Compound  Theory  Remark  Result
β-(Al$_{x}$Ga$_{1-x}$)$_{2}$O$_{3}$ (x = 0.375)/β-(Al$_{x}$Ga$_{1-x}$)$_{2}$O$_{3}$ (x = 0.125) on a (−201) β-Al$_{0.25}$Ga$_{1.75}$O$_{3}$ substrate  a dielectric-dependent hybrid + SOC  this method failed a lab check: barrier for holes  valence-band edge of β-Al$_{0.75}$Ga$_{1.25}$O$_{3}$ above that of β-Al$_{0.25}$Ga$_{1.75}$O$_{3}$ -0.104 eV
KTaO$_{3}$/NaSbO$_{3}$ on a (001) SrTiO$_{3}$ substrate  a dielectric-dependent hybrid + SOC  -  valence-band edge of KTaO$_{3}$ above that of NaSbO$_{3}$ 0.514 eV; calculated band gap of KTaO$_{3}$ 3.85 eV; calculated band gap of NaSbO$_{3}$ 3.31 eV
Zn0.9375Mg0.0625Se/Al0.75Ga0.25P on GaAs0.4375P0.5625(110)  HSE06 + SOC  -  valence-band edge of Zn$_{0.9375}$Mg$_{0.0625}$Se above that of Al$_{0.75}$Ga$_{0.25}$P -0.0983 eV; calculated band gap of Zn$_{0.9375}$Mg$_{0.0625}$Se 2.37 eV; calculated band gap of Al$_{0.75}$Ga$_{0.25}$P 2.17 eV
CaSnO$_{3}$/AgNbO$_{3}$ on a (001) La$_{0.5}$Y$_{0.5}$ScO$_{3}$ substrate  a dielectric-dependent hybrid + SOC  -  valence-band edge of CaSnO$_{3}$ above that of AgNbO$_{3}$ -1.49 eV; calculated band gap of CaSnO$_{3}$ 4.79 eV; calculated band gap of AgNbO$_{3}$ 2.24 eV
In$_{0.125}$Al$_{0.75}$Ga$_{0.125}$N/GaN on a (0001) GaN substrate  HSE06 + SOC  this method failed a lab check: barrier for holes  valence-band edge of In$_{0.125}$Al$_{0.75}$Ga$_{0.125}$N above that of GaN -0.368 eV
PbGeO$_{3}$/NaSbO$_{3}$ on a (001) La$_{0.5}$Y$_{0.5}$GaO$_{3}$ substrate  a dielectric-dependent hybrid + SOC  -  valence-band edge of PbGeO$_{3}$ above that of NaSbO$_{3}$ 1.82 eV; calculated band gap of PbGeO$_{3}$ 0.786 eV; calculated band gap of NaSbO$_{3}$ 3.75 eV
GaAs$_{1-x}$Sb$_{x}$ (x = 0.1875)/MgS on a (110) GaAs substrate  HSE06 + SOC  -  valence-band edge of GaAs$_{0.8125}$Sb$_{0.1875}$ above that of MgS 3.00 eV; calculated band gap of GaAs$_{0.8125}$Sb$_{0.1875}$ 1.04 eV; calculated band gap of MgS 4.53 eV
Si$_{1-x}$Ge$_{x}$ (x = 0.96875)/ZnSe on a (110) In$_{0.125}$Ga$_{0.875}$As substrate  HSE06 + SOC  -  valence-band edge of Si$_{0.03125}$Ge$_{0.96875}$ above that of ZnSe 1.56 eV; calculated band gap of Si$_{0.03125}$Ge$_{0.96875}$ 0.546 eV; calculated band gap of ZnSe 2.22 eV
PbZr$_{x}$Ti$_{1-x}$O$_{3}$ (x = 0.5)/KTaO$_{3}$ on a (001) YLuO$_{3}$ substrate  a dielectric-dependent hybrid + SOC  -  valence-band edge of PbZr$_{0.5}$Ti$_{0.5}$O$_{3}$ above that of KTaO$_{3}$ 0.889 eV; calculated band gap of PbZr$_{0.5}$Ti$_{0.5}$O$_{3}$ 3.16 eV; calculated band gap of KTaO$_{3}$ 3.61 eV
KTa$_{x}$Sb$_{1-x}$O$_{3}$ (x = 0.5)/AgTaO$_{3}$ on a (001) NdScO$_{3}$ substrate  a dielectric-dependent hybrid + SOC  -  valence-band edge of KTa$_{0.5}$Sb$_{0.5}$O$_{3}$ above that of AgTaO$_{3}$ -0.966 eV; calculated band gap of KTa$_{0.5}$Sb$_{0.5}$O$_{3}$ 4.75 eV; calculated band gap of AgTaO$_{3}$ 3.19 eV
In$_{0.25}$Al$_{0.75}$As$_{0.375}$P$_{0.625}$/ZnS$_{1-x}$Te$_{x}$ (x = 0.5625) on a (110) In$_{0.125}$Ga$_{0.875}$As substrate  HSE06 + SOC  -  valence-band edge of In$_{0.25}$Al$_{0.75}$As$_{0.375}$P$_{0.625}$ above that of ZnS$_{0.4375}$Te$_{0.5625}$ -0.134 eV; calculated band gap of In$_{0.25}$Al$_{0.75}$As$_{0.375}$P$_{0.625}$ 1.99 eV; calculated band gap of ZnS$_{0.4375}$Te$_{0.5625}$ 2.03 eV
β-(Al$_{x}$Ga$_{1-x}$)$_{2}$O$_{3}$ (x = 0.125)/β-AlIn$_{x}$Ga$_{1-x}$O$_{3}$ (x = 0.25) on a (−201) β-Al$_{0.25}$Ga$_{1.75}$O$_{3}$ substrate  a dielectric-dependent hybrid + SOC  this method failed a lab check: barrier for holes  valence-band edge of β-Al$_{0.25}$Ga$_{1.75}$O$_{3}$ above that of β-AlIn$_{0.25}$Ga$_{0.75}$O$_{3}$ 0.0212 eV
In$_{x}$Ga$_{1-x}$As (x = 0.5625)/In$_{0.4375}$Al$_{0.4375}$Ga$_{0.125}$As$_{0.3125}$P$_{0.6875}$ on a (001) InP substrate  HSE06 + SOC  -  valence-band edge of In$_{0.5625}$Ga$_{0.4375}$As above that of In$_{0.4375}$Al$_{0.4375}$Ga$_{0.125}$As$_{0.3125}$P$_{0.6875}$ 0.375 eV; calculated band gap of In$_{0.5625}$Ga$_{0.4375}$As 0.601 eV
ZnSe/AlAs$_{1-x}$P$_{x}$ (x = 0.875) on a (110) GaAs$_{0.34}$P$_{0.66}$ substrate  HSE06 + SOC  -  valence-band edge of ZnSe above that of AlAs$_{0.125}$P$_{0.875}$ 0.0864 eV; calculated band gap of ZnSe 2.33 eV; calculated band gap of AlAs$_{0.125}$P$_{0.875}$ 2.16 eV
β-Ga$_{2}$O$_{3}$/β-(Al$_{x}$Ga$_{1-x}$)$_{2}$O$_{3}$ (x = 0.625) on a (010) β-Al$_{1.25}$Ga$_{0.75}$O$_{3}$ substrate  a dielectric-dependent hybrid + SOC  this method failed a lab check: barrier for holes  valence-band edge of β-Ga$_{2}$O$_{3}$ above that of β-Al$_{1.25}$Ga$_{0.75}$O$_{3}$ 0.0649 eV
Al$_{0.125}$Ga$_{0.875}$As$_{0.375}$Sb$_{0.625}$/Ge$_{1-x}$Sn$_{x}$ (x = 0.125) on a (110) ZnS$_{0.4}$Te$_{0.6}$ substrate  HSE06 + SOC  -  valence-band edge of Al$_{0.125}$Ga$_{0.875}$As$_{0.375}$Sb$_{0.625}$ above that of Ge$_{0.875}$Sn$_{0.125}$ -0.167 eV; calculated band gap of Al$_{0.125}$Ga$_{0.875}$As$_{0.375}$Sb$_{0.625}$ 0.822 eV; calculated band gap of Ge$_{0.875}$Sn$_{0.125}$ 0.123 eV
Ge/In$_{x}$Al$_{1-x}$P (x = 0.3125) on a (110) Ge substrate  HSE06 + SOC  -  valence-band edge of Ge above that of In$_{0.3125}$Al$_{0.6875}$P 1.43 eV; calculated band gap of Ge 0.716 eV; calculated band gap of In$_{0.3125}$Al$_{0.6875}$P 2.17 eV
Al$_{x}$Ga$_{1-x}$As (x = 0.3125)/ZnSe on a (110) GaAs$_{0.625}$P$_{0.375}$ substrate  HSE06 + SOC  -  valence-band edge of Al$_{0.3125}$Ga$_{0.6875}$As above that of ZnSe 0.852 eV; calculated band gap of Al$_{0.3125}$Ga$_{0.6875}$As 1.72 eV; calculated band gap of ZnSe 2.34 eV
β-Ga$_{2}$O$_{3}$/β-(Al$_{x}$Ga$_{1-x}$)$_{2}$O$_{3}$ (x = 0.75) on a (001) β-Al$_{0.5}$Ga$_{1.5}$O$_{3}$ substrate  a dielectric-dependent hybrid + SOC  this method failed a lab check: barrier for holes  valence-band edge of β-Ga$_{2}$O$_{3}$ above that of β-Al$_{1.5}$Ga$_{0.5}$O$_{3}$ 0.286 eV
ZnO/Cd0.25Zn0.75O on ZnO(10−10)  HSE06 + SOC  this method failed a lab check: barrier for holes  valence-band edge of ZnO above that of Cd$_{0.25}$Zn$_{0.75}$O -0.0344 eV
β-Ga$_{2}$O$_{3}$/β-Al$_{x}$In$_{1-x}$GaO$_{3}$ (x = 0.75) on a (001) β-Al$_{0.5}$Ga$_{1.5}$O$_{3}$ substrate  a dielectric-dependent hybrid + SOC  this method failed a lab check: barrier for holes  valence-band edge of β-Ga$_{2}$O$_{3}$ above that of β-Al$_{0.75}$In$_{0.25}$GaO$_{3}$ 0.0177 eV
Al0.1875Ga0.8125N/AlN on Al0.75Ga0.25N(10−10)  HSE06 + SOC  this method failed a lab check: barrier for holes  valence-band edge of Al$_{0.1875}$Ga$_{0.8125}$N above that of AlN 0.754 eV
β-Ga2O3/β-Al1.5In0.5O3 on β-Ga2O3(−201)  a dielectric-dependent hybrid + SOC  this method failed a lab check: barrier for holes  valence-band edge of β-Ga$_{2}$O$_{3}$ above that of β-Al$_{1.5}$In$_{0.5}$O$_{3}$ 0.0474 eV
β-Al$_{0.25}$In$_{0.25}$Ga$_{1.5}$O$_{3}$/β-(Al$_{x}$Ga$_{1-x}$)$_{2}$O$_{3}$ (x = 0.375) on a (010) β-Ga$_{2}$O$_{3}$ substrate  a dielectric-dependent hybrid + SOC  this method failed a lab check: barrier for holes  valence-band edge of β-Al$_{0.25}$In$_{0.25}$Ga$_{1.5}$O$_{3}$ above that of β-Al$_{0.75}$Ga$_{1.25}$O$_{3}$ 0.00791 eV
BiScO$_{3}$/CaHf$_{x}$Sn$_{1-x}$O$_{3}$ (x = 0.5) on a (001) YLuO$_{3}$ substrate  a dielectric-dependent hybrid + SOC  -  valence-band edge of BiScO$_{3}$ above that of CaHf$_{0.5}$Sn$_{0.5}$O$_{3}$ 1.45 eV; calculated band gap of BiScO$_{3}$ 3.45 eV; calculated band gap of CaHf$_{0.5}$Sn$_{0.5}$O$_{3}$ 6.49 eV
Ge/Zn$_{x}$Cd$_{1-x}$S (x = 0.4375) on a (110) GaAs substrate  HSE06 + SOC  -  valence-band edge of Ge above that of Zn$_{0.4375}$Cd$_{0.5625}$S 2.05 eV; calculated band gap of Ge 0.711 eV; calculated band gap of Zn$_{0.4375}$Cd$_{0.5625}$S 2.50 eV
β-(Al$_{x}$Ga$_{1-x}$)$_{2}$O$_{3}$ (x = 0.125)/β-(Al$_{x}$Ga$_{1-x}$)$_{2}$O$_{3}$ (x = 0.75) on a (−201) β-AlGaO$_{3}$ substrate  a dielectric-dependent hybrid + SOC  this method failed a lab check: barrier for holes  valence-band edge of β-Al$_{0.25}$Ga$_{1.75}$O$_{3}$ above that of β-Al$_{1.5}$Ga$_{0.5}$O$_{3}$ 0.386 eV
Si$_{1-x}$Ge$_{x}$ (x = 0.90625)/GaAs$_{1-x}$Sb$_{x}$ (x = 0.25) on a (110) GaAs substrate  HSE06 + SOC  -  valence-band edge of Si$_{0.09375}$Ge$_{0.90625}$ above that of GaAs$_{0.75}$Sb$_{0.25}$ 0.147 eV; calculated band gap of Si$_{0.09375}$Ge$_{0.90625}$ 0.745 eV; calculated band gap of GaAs$_{0.75}$Sb$_{0.25}$ 0.959 eV
β-Al$_{0.5}$In$_{0.25}$Ga$_{1.25}$O$_{3}$/β-Al$_{1.5}$In$_{0.25}$Ga$_{0.25}$O$_{3}$ on a (001) β-Al$_{0.5}$Ga$_{1.5}$O$_{3}$ substrate  a dielectric-dependent hybrid + SOC  this method failed a lab check: barrier for holes  valence-band edge of β-Al$_{0.5}$In$_{0.25}$Ga$_{1.25}$O$_{3}$ above that of β-Al$_{1.5}$In$_{0.25}$Ga$_{0.25}$O$_{3}$ 0.350 eV
β-Al0.5Ga1.5O3/β-Al1.5In0.5O3 on β-Al0.5Ga1.5O3(−201)  a dielectric-dependent hybrid + SOC  this method failed a lab check: barrier for holes  valence-band edge of β-Al$_{0.5}$Ga$_{1.5}$O$_{3}$ above that of β-Al$_{1.5}$In$_{0.5}$O$_{3}$ -0.0271 eV
Al$_{0.125}$Ga$_{0.875}$As$_{0.5}$Sb$_{0.5}$/InP on a (001) InP substrate  HSE06 + SOC  -  valence-band edge of Al$_{0.125}$Ga$_{0.875}$As$_{0.5}$Sb$_{0.5}$ above that of InP 0.752 eV; calculated band gap of InP 1.38 eV
β-(Al$_{x}$Ga$_{1-x}$)$_{2}$O$_{3}$ (x = 0.125)/β-Al$_{1.25}$In$_{0.25}$Ga$_{0.5}$O$_{3}$ on a (001) β-AlIn$_{0.5}$Ga$_{0.5}$O$_{3}$ substrate  a dielectric-dependent hybrid + SOC  this method failed a lab check: barrier for holes  valence-band edge of β-Al$_{0.25}$Ga$_{1.75}$O$_{3}$ above that of β-Al$_{1.25}$In$_{0.25}$Ga$_{0.5}$O$_{3}$ 0.295 eV